Simulation summary

Crystal; Space group; Functional; Hole mass along the b-axis [m_e]; Effective mass of holes at 10° to the c-axis [m_e]; m* of holes at 10° from the normal to (100) [m_e]
La2ScTiO6; No. 14; r2SCAN+U; 3.9; 10; 36